1. B₂NP, sheet: hybrid DFT (HSE06) ionisation energy 6.15 eV
2. Hg₂Zn₃S₄Se (I4̄m2): DFT-PBEsol unit cell dimension a 3.955 Å, c 28.40 Å, D_calc 6.016 g/cm3, average nearest-neighbor distance 2.389 Å
3. WMoSSe₂Te (P3m1), -2% biaxial strain in the (0001) plane: r2SCAN+D3(BJ) V/N 20.3 Å^3/atom
4. RuNi₇Ge₄ (ruthenium nickel germanide) (P3̄m1): hybrid DFT (HSE06) formation energy per atom -0.29 eV/atom